Computed values

| Compound | Case | Theory | Remark | Δ_rG at 25 °C and gas partial pressures of 1 bar each [eV] | Δ_rG at 400 °C and gas partial pressures of 1 bar each [eV] | Δ_rG at 900 °C and gas partial pressures of 1 bar each [eV] |
|---|---|---|---|---|---|---|
| InGaZnO₄ (amorphous) | reaction Ga-O + CH3OH → Ga-OCH3 + H-O of one molecule with one Ga-O bond, one representative 1.86 Å bond, the attacked gallium having 5 O neighbours and the leaving O having 2 Ga, 1 In and 1 Zn neighbours at 91°, 100° and 158° from the bond | r2SCAN+rVV10 | this method missed its lab check on reaction energies; a learned potential made the glass; other bonds change too; the search is unsure in glasses with a metal; the attacked bond doesn't fully break; includes a lasting rearrangement of the glass | 2.46 | 3.18 | 4.09 |
| phosphorus-doped oxide (PSG) with 1 P per 8 Si (Si₃₂P₄O₇₄ cell) | reaction P-O + CH3OH → P-OCH3 + H-O of one molecule with one P-O bond, single site picked for low TS energy, d(P–O) = 1.58 Å, attacked P coordination 4 O, leaving O coordination 1 P + 1 Si, ∠P–O–Si = 137° | r2SCAN+rVV10 | this method missed its lab check on reaction energies; the glass is a bond-switching model | 0.30 | 1.03 | 1.96 |